Within HSE12, monoclinic Sr₂Zn₄AlInSi₂ (space group C2) is found to have a DOS within ~0.2 eV of EF of 0.175 states/eV per atom.

tetragonal CaRu₂Sb₂ (space group I4/mmm) (constrained to the LaRu₂Sb₂ lattice) was studied in GGA-PBEsol, where its DOS within ~0.2 eV of EF equals 0.365 states/eV per atom, its direction-averaged Drude plasma frequency equals 3.556 eV, its Drude plasma frequency for light polarized in the basal plane equals 3.130 eV, its free-carrier plasma energy in the c direction equals 4.282 eV, its direction-averaged ρλ equals 21.55 10⁻¹⁶ Ω m² and its ab-plane ρ × λ equals 26.49 10⁻¹⁶ Ω m².

Within HSEsol, trigonal SnGeSi (space group P3̄m1) ((0001)-plane biaxial strain: +4.5%) is found to have a DOS within ~0.2 eV of EF of 0.038 states/eV per atom.

ScLaPt2Al2 (space group P-3m1) was studied in HSE, where its DOS within ~0.2 eV of EF equals 0.494 states/eV per atom.